Simulation summary

Within DFT-r2SCAN, Ni3PtGe2Si2 (No. 38) is found to have a λ of 0.304 and an electron MFP at 300 K of 10.71 nm.